First-principles data

DFT-PBEsol predicts that InMnSn (P4/nmm) has an average volume per atom of 20 Å^3/atom.